First-principles data

PET-OMat-S+D3(BJ) (machine-learned potential) gives Al4 S5 Se1 (Cm) a volume per atom of 20 Å3/atom. DFT-HSE06 gives the (110) surface of Hf3ZrRh2 (P4/mmm) (4.6 Å film) (remark: doubtful: it includes the strain energy of another functional's geometry) a surface formation energy of 1.6 J/m2. HSE06+D3 predicts that a sheet of W2S3Te (P2/m) (1 layer) has a mean nearest-neighbour (NN) spacing of 2.441 Å, a thickness excluding van der Waals radii of 3.485 Å, an a-axis lattice constant of 3.233 Å and a b of 5.559 Å. DFT-HSE06 predicts that Bi incorporated on the Ca sublattice in Ca1 Nb2 O6 Sr1 (I-42m) (substitution level 1/4) has a substitution energy E_sub of 5.9 eV. DFT-r2SCAN gives P incorporated on the Ru sublattice in rutile ruthenium oxide (25% P doping) (remark: doubtful) a per-atom volume change ΔV/V_0 of -2.817 %. DFT-PBEsol predicts that the (101) surface of Nb5AlSn2 (I4/mcm) (4.6 Å film) has a work function φ of 4.1 eV. r2SCAN+D3(BJ) gives TaAu4 (I4/mmm) an average DOS within approximately ±0.2 eV of the Fermi level of 0.401 states/eV per atom. r2SCAN+rVV10 predicts that a (10-10)-oriented Co3 Ga1 Ti2 surface (P-3m1) (d_slab = 3.5 Å) (remark: doubtful: it includes the strain energy of another functional's geometry) has a surface formation energy of 2.8 J/m2.